DFT results

1. (10-13)-oriented YHfRe₃Os surface in P6₃mc, hexagonal: r²SCAN surface energy 2.67 J m-2
2. (21-30)-oriented ZnBe₃Te₄ surface in P6₃mc, hexagonal: r²SCAN surface energy 0.36 J m-2